Simulation summary

## La4Mn3FeSi4 (Pmm2)
PW91 results
total magnetic moment per atom: 0.44 μB/atom

## InS (I4/mcm), +2.25% [110] uniaxial strain
HSE06 results
calculated electronic band gap: 0.74 eV
observed: unstrained InS (β, orthorhombic, Pnnm): band gap 2.07 eV (indirect)

## PbCd2S3 (Cc), -3.6% [010] uniaxial strain
HSE06@PBE results
calculated smallest valence-to-conduction band gap at the same k-point: 2.753 eV

## orthorhombic Na2CrO4
r²SCAN results
remark: doubtful
lowest zone-center optical phonon frequency (negative if imaginary): 30.12 cm^-1